Simulation summary

HSE12s predicts that ScTiW4 (F-43m) has a theoretical bandgap energy of 0.0 eV.